Simulation summary

bare Ru(0001), O atom (bonded to C) of intact adsorbed Co(CO)3(NO), coverage 0.99 per nm²; RPBE ΔSCF on r2SCAN+rVV10 geometries (remark: its lab check passed, but had no case like this; partly dissociated, with a bond stretched by over 18%; a charge-transfer final state, so the main line may lie higher); O 1s core-level binding energy relative to E_F (calibrated against one experimental peak): 532.37 eV